KNiP3O9 (R3, rhombohedral) by r2SCAN+U (remark: without LO-TO splitting) -> highest zone-center phonon 1259 cm⁻¹
Ag3FeV2O8 (C2/c) by r2SCAN+U (remark: without LO-TO splitting) -> highest zone-center phonon 879 cm⁻¹
InAlIrO6 (P-31c, trigonal) by r²SCAN (remark: without LO-TO splitting) -> highest zone-center phonon 747 cm⁻¹
Ba2Ag(PO4)2 (C2/m, monoclinic) by r²SCAN (remark: without LO-TO splitting) -> highest zone-center phonon 1103 cm⁻¹
BaZn(SeO4)2 (R-3, rhombohedral) by r²SCAN (remark: without LO-TO splitting) -> highest zone-center phonon 888 cm⁻¹
Bi2TiO5 (Cmc21) by r²SCAN (remark: without LO-TO splitting) -> highest zone-center phonon 864 cm⁻¹
AgCuIn2Te2Se2 (C2, monoclinic) by r2SCAN+rVV10 (remark: without LO-TO splitting) -> highest zone-center phonon 197 cm⁻¹
Sr3MgSi2O8 (C2/c) by r²SCAN (remark: without LO-TO splitting) -> highest zone-center phonon 1073 cm⁻¹